crystal & system & method & remark & change in the mean electrostatic potential at WS2's atoms relative to the polar layer's [V] \\
\hline
monolayer WS2 on a polar monolayer of CuInP2Se6 & 2×2 on 1×1 cells, the polar layer strained to fit, as the polar layer's dipole switches from away from WS2 to toward it & rev-vdW-DF2 with spin-orbit coupling & not checked against measurements & 0.312 \\